HN(CH3)2 adsorbed on Al/Sc-terminated Al3Sc(111)
functional: detailed balance with unit sticking on rev-vdW-DF2
remark: this method missed its lab check on binding energies
log10 of the desorption rate constant in s⁻¹ (200 °C): 5.3
log10 of the desorption rate constant in s⁻¹ (300 °C): 7.2
log10 of the desorption rate constant in s⁻¹ (400 °C): 8.5

amorphous In-Ga-Zn oxide (In:Ga:Zn = 2:1:1), O atom (bonded to 4 In at 2.11 to 2.27 Å), defect-free, quenched sample 2
functional: r2SCAN meta-GGA
remark: such values missed their lab check; a learned potential made the glass
quadrupole coupling C_Q of ¹⁷O: -2.46 MHz
field-gradient asymmetry η: 0.12

4H-SiC (space group P63mc), Ga migration by the vacancy mechanism, path: the lowest for long-range travel within one plane, on Si's site, paired with a vacancy of Si, charge -1
functional: r2SCAN meta-GGA
remark: a rival form or path lies close; the pair may not be bound; the supercell may bias an open shell's anisotropy; not checked against measurements
migration barrier at a hydrostatic volume change of -1.5%: 5.041 eV
migration barrier at a hydrostatic volume change of +1.5%: 4.582 eV
migration barrier at -2% biaxial strain in the (001) plane: 5.479 eV
migration barrier at +2% biaxial strain in the (001) plane: 4.278 eV
migration barrier at -1% strain under uniaxial stress along [100] in the most favourable orientation: 4.974 eV
migration barrier at +1% strain under uniaxial stress along [100] in the most favourable orientation: 4.716 eV

OH-terminated amorphous SiO2 (4.1 OH nm⁻²), reaction O-H* + SiMe3Cl → O-SiMe3* + HCl (SiMe3Cl = chlorotrimethylsilane), slab cell with a surface area of 1.45 nm²
functional: ωB97M-V//r2SCAN+rVV10
remark: not checked against measurements; one patch of a glass that a learned potential made; the slab has a lower form
reaction energy (from the separated reactants to the adsorbed products): -0.61 eV
reaction energy (from the separated reactants to the separated products): -0.34 eV
desorption energy of the gaseous product: 0.28 eV

La-doped wurtzite AlN with La on 16.7% of cation sites, confined to alternate (0001) planes, stress-free Al40La8N48 supercell, lowest-barrier unconstrained polarization reversal pathway found in 48 f.u.
functional: HSE06 on r2SCAN+rVV10 geometries
calculated band gap (at the transition state): 3.0 eV

fluorosilicate glass (SiOF) with 7% F (modelled as Si36F8O68), one HF molecule, at one cell's lowest site, centred 2.54 Å from the nearest atom of the undisturbed glass, closest contact H to F 1.69 Å, at rest
functional: r2SCAN+rVV10
remark: the glass is a bond-switching model
harmonic wavenumber of the guest with the glass held still (highest mode): 3810 cm-1
harmonic wavenumber of the guest with the glass held still (2nd highest mode): 550 cm-1
harmonic wavenumber of the guest with the glass held still (3rd highest mode): 510 cm-1
harmonic wavenumber of the guest with the glass held still (4th highest mode): 190 cm-1
harmonic wavenumber of the guest with the glass held still (5th highest mode): 70 cm-1
harmonic wavenumber of the guest with the glass held still (6th highest mode): 60 cm-1

reaction MoH2F3(g) + e⁻ → MoH2F2(g) + F⁻(g)
functional: PBE0-D3(BJ)//ωB97X-D3(BJ)
remark: not checked against measurements; a ground state's spin is unsure
thermochemical threshold energy at 0 K: 1.06 eV

amorphous In-Ga-Zn oxide (In:Ga:Zn = 5:1:6), Zn atom (bonded to 4 O at 1.93 to 2.02 Å), defect-free, quenched sample 2
functional: HSE06 on r2SCAN geometries
remark: such values missed their lab check; a learned potential made the glass
quadrupole coupling C_Q of ⁶⁷Zn: 18.8 MHz